Computed values

We ran r2SCAN on DyZrB$_{4}$ (dysprosium zirconium boride) (P6/mmm) and found that its mass per unit volume is 7.40 g/cm^3, its energy above the convex hull of competing phases is -12 meV atom⁻¹ and its DOS at E$_{F}$ is 0.22 per eV per atom.
When Zr$_{4}$BeSiB$_{6}$ (Pmm2) is calculated with r2SCAN, the bulk modulus B$_{0}$ is 209 GPa.
When WB (tungsten boride) (Pnma) is calculated with r2SCAN, the calculated E$_{g}$ is 0.00 eV. As measured, WB (β, orthorhombic Bf CrB-type, Cmcm) has a band gap of 0 eV (metallic, no gap).
When La3Al2O7 (I4/mmm) is calculated with r2SCAN+rVV10, the polarization contrast in reflectance at 633 nm is 9 points.
When CsYHf$_{2}$Te$_{6}$ (cesium yttrium hafnium telluride) (Cmc2$_{1}$) (temperature: 900, bands: hse06, carriers: holes, doping: 19) is calculated with AMSET without the carriers' screening of phonons (r2SCAN's bands fitted to HSE06's, with spin-orbit coupling), the μ$_{h}$ (AMSET, 900 K) is 20 cm² V⁻¹ s⁻¹, the hole drift mobility along the second-best axis at T = 900 K from AMSET is 30 cm² V⁻¹ s⁻¹, the fraction of hole scattering due to polar phonons in the pure crystal at 900 K is 98 %, the intrinsic hole–polar-phonon scattering rate at 900 K is 309.1 per ps, the hole drift mobility μ computed using AMSET at a carrier density of 10¹⁹ cm⁻³ and 900 K is 19 cm² V⁻¹ s⁻¹ and the hole conductivity σ$_{p}$ from AMSET (10¹⁹ holes/cm³, 900 K) is 34 S/cm.
We ran r2SCAN on intermetallic Ag$_{5}$Zn$_{3}$Al$_{3}$ (R3m) and found that its modulus of elasticity in shear is 44 GPa and its modulus of elasticity is 116 GPa.
When a (10$\bar{1}$2)-oriented surface of Hf$_{3}$TeSe$_{5}$ (P31m) is calculated with r2SCAN+rVV10, the surface energy σ is 0.54 J/m^2.
We ran r2SCAN on SrPtSb (strontium platinum antimonide) (P$\bar{6}$m2) and found that its ρ(300 K) for 8 nm × 8 nm wire from r2SCAN is 28.6 μΩ-cm.
When intermetallic K$_{3}$SnBi$_{2}$ (Cmcm) is calculated with r2SCAN+rVV10, the mass per unit volume is 5.53 g/cm^3, the energy above the convex hull of competing phases is 135 meV atom⁻¹, the cohesive energy per atom is 2.22 eV atom⁻¹ and the DOS at E$_{F}$ is 0.54 per eV per atom.
When Cu$_{2}$Ga$_{4}$Te$_{7}$ (copper gallium telluride) (C2) is calculated with HSE06, the magnetization M is 0.00 μB/atom.
When Rb2(SeH)I (R3m) is calculated with r2SCAN+rVV10, the magnetization M is 0.00 μB/atom.
When GeSi7C8 (P3m1) (carriers: electrons, per-atom: 0.1) is calculated with r2SCAN, the SC transition temperature (r2SCAN, electron-doped, 0.1 e⁻/atom) is 6.1 K, the T$_{c}$ (anisotropic, r2SCAN, 0.1 e⁻/atom doping) is 6.1 K, the r2SCAN electron-phonon coupling constant λ at a doping of 0.1 electrons per atom is 0.52 and the logarithmic moment ω$_{log}$ of the r2SCAN Eliashberg spectral function at a doping level of 0.1 e⁻/atom is 41.4 meV.
We ran the Boltzmann equation for a metal (r2SCAN, scaled by Ziman's formula, with PBEsol's spin-orbit correction) on HfTiC$_{2}$ (hafnium titanium carbide) (R$\bar{3}$m) and found that its r2SCAN Ziman electron-phonon resistivity at 77 K, SOC-corrected where applicable is 0.83 μΩ-cm.
We ran r2SCAN on Pb4Sn2TaAsO13 (P21) (temperature: 300) and found that its largest principal value of the r2SCAN BTE lattice thermal conductivity tensor at 300 K is 1.26 W/m·K, its isotropic average of the lattice thermal conductivity tensor at 300 K without isotopic disorder (phonon Boltzmann equation, r2SCAN meta-GGA) is 1.24 W/m·K, its four-phonon (4ph) share of scattering among the phonons responsible for heat transport at 300 K from the Peierls–Boltzmann equation in r2SCAN is 15.1 %, its Λ$_{50}$ at 300 K (phonon BTE, r2SCAN) is 2.2 nm, its lattice thermal conductivity along the a axis at 300 K from the Boltzmann transport equation with r2SCAN is 1.25 W/m·K and its BTE-calculated b-direction phonon thermal conductivity κ$_{ph}$ at 300 K in r2SCAN is 1.25 W/m·K.
We ran r2SCAN on a (102)-oriented surface of Al$_{4}$C$_{2}$SeS (I$\bar{4}$) and found that its surface energy σ is 1.55 J/m^2.
When intermetallic TiNi$_{8}$Ga$_{3}$ (P2/m) is calculated with r2SCAN, the average volume per atom is 11.5 Å^3/atom.
We ran HSE06 on Si$_{7}$Se$_{12}$S$_{2}$ (Ibam) and found that its average volume per atom is 35.1 Å^3/atom.
When KCaCu$_{2}$H$_{6}$ (potassium calcium copper hydride) (Fm$\bar{3}$m) (spin-orbit: if heavy) is calculated with r2SCAN, the r2SCAN square-wire resistivity ρ (w = 8 nm, T = 300 K, any SOC correction included) is 29.8 μΩ-cm.
We ran r2SCAN on Rb2ZrTe3 (P21/c) and found that its magnetization M is 0.00 μB/atom.
We ran BSE on r2SCAN on WOCl4 (I4) and found that its linear dichroism at the O 1s absorption edge is 6.27 Mb and its energy of the first O K-edge peak below the conduction band minimum (BSE) is 1.8 eV.
When Fe5Ge2Te2 (P-3m1) is calculated with r2SCAN, the mass per unit volume is 7.10 g/cm^3, the cohesive energy per atom is 3.99 eV atom⁻¹ and the DOS at E$_{F}$ is 0.401 per eV per atom.
When Mg$_{4}$Ni$_{6}$Ge$_{2}$AsO$_{16}$ (R3m) is calculated with r2SCAN, the formation energy per atom is -1.82 eV atom⁻¹.
We ran r2SCAN on ScZrPt$_{2}$SnBi (P$\bar{4}$m2) and found that its mass per unit volume is 10.66 g/cm^3 and its cohesive energy per atom is 5.53 eV atom⁻¹.
We ran r2SCAN on La$_{2}$(SeO$_{3}$)$_{3}$ (Pnma) and found that its bulk modulus B$_{0}$ is 62 GPa.
When Ag$_{2}$Be$_{17}$S$_{18}$ (silver beryllium sulfide) (P$\bar{4}$2$_{1}$m) (temperature: 300) is calculated with Boltzmann equation in r2SCAN, the directionally averaged lattice thermal conductivity κ$_{L}$ at 300 K from the r2SCAN phonon BTE is 10.87 W/m·K, the average phonon linewidth-to-frequency ratio at 300 K from the Boltzmann transport equation with r2SCAN is 1.47 % and the Wigner coherence term as a fraction of the total lattice thermal conductivity at 300 K (r2SCAN, Boltzmann transport) is 15.29 %.
When CsGdS$_{2}$ (cesium gadolinium sulfide) (P6$_{3}$/mmc) is calculated with r2SCAN+rVV10, the formation energy per atom is -2.14 eV atom⁻¹.
When intermetallic CsRbBi$_{2}$ (P2$_{1}$2$_{1}$2$_{1}$) is calculated with r2SCAN, harmonic, the lowest optical phonon frequency ω$_{opt}$(Γ) in r2SCAN (< 0 if imaginary) is 17 cm-1, the r2SCAN maximum zone-center phonon frequency without the nonanalytic correction is 107 cm-1, the ω$_{min}$ at cell-doubling q-points (r2SCAN, negative if imaginary) is 11 cm-1, the max. imag. phonon freq. (r2SCAN, listed as negative, 0 if none) is 0 cm-1, the maximum phonon frequency (r2SCAN) is 110 cm-1 and the centre of gravity of the r²SCAN vibrational density of states is 58 cm-1.
When TlLaS$_{2}$ (thallium lanthanum sulfide) (R$\bar{3}$m) is calculated with r2SCAN+rVV10, the formation energy per atom is -1.74 eV atom⁻¹.
We ran r2SCAN on a (100)-oriented surface of spinel CdAl$_{2}$O$_{4}$ and found that its surface energy σ is 1.45 J/m^2.
When the (100) surface of Ca2Fe2N3 (C2/m) is calculated with r2SCAN, the vacuum work function is 3.44 eV.
When Cs3AlBi2 (C2/m) is calculated with r2SCAN+rVV10, the average volume per atom is 47.3 Å^3/atom.
When VO$_{2}$F (Cmc2$_{1}$) is calculated with r2SCAN+U, the bulk modulus B$_{0}$ is 20 GPa.